Calculated properties

1. diamond cubic Si (Fd-3m), Au on Si's site next to interstitial F, charge -1, spin 1/2, about Cs symmetry, nucleus: Si with 4 Si at 2.36 Å, 3.8 Å from the atom with the most spin, mean of 2 alike: DD-PBE0 on HSE06 geometries (remark: sensitive to the k-mesh) integrated spin magnetization in the atom's Voronoi volume 0.019 electrons